{"formula": "Mn6CN2", "sg": "P-31m", "xc": "DFT (LDA)", "remark": "doubtful: it relaxed to a cell whose proportions differ from the given one's by over 8%", "Debye characteristic temperature from elastic data [K]": 737.4}